HISS predicts that monoclinic Ag2AlTe3(010) (Cc) (19.9 Å thin film) has a DOS within ~0.2 eV of E_F of 0.507 states/eV per atom.
optB88-vdW gives FeSi-type PdAl(110) (10.3 Å thin film) (remark: doubtful) a DOS within ~0.2 eV of E_F of 0.425 states/eV per atom.
HISS predicts that SrYZn2Ga2 (P-3m1) has a DOS within ~0.2 eV of E_F of 0.311 states/eV per atom.
HSE06 gives orthorhombic Sc6Ir5Pt(010) (Cmmm) (6.6 Å thin film) a DOS within ~0.2 eV of E_F of 0.334 states/eV per atom.